Calculations on a Si dangling bond (back-bonded to two Ge and one O) near the HfO₂/SiO₂/Si₀.₇₅Ge₀.₂₅(001) interface with Si₀.₇₅Ge₀.₂₅ strained to Si (0.4 Å into the Si0.75Ge0.25 from interface 4, the lower (001) face of Si0.75Ge0.25 against SiO2, total charge 0, reaction: among the atoms of Si-H + HCl, a step that breaks Si-H, O-H and Hf-Cl and forms Si-Cl and H-H) with r2SCAN+rVV10 (remark: one path at one site in one model; a more direct path may be much lower; not checked against measurements) yield an E(TS) w.r.t. isolated passivated site (q = 0) + gas-phase HCl of 0.12 eV.